Crystal & Space group & Method & Remark & Energy relative to the composition-weighted average of Sr$_5$Ta$_4$O$_{15}$ and Sr$_5$Sb$_4$O$_{15}$ in their P$\bar{3}$m1 forms [meV atom⁻¹] \\
\hline
Sr$_5$TaSb$_3$O$_{15}$ & P3m1, No. 156 & MACE-MPA-0 (machine-learned potential) & doubtful: the cell and its end members may not have kept one structure & -2.523 \\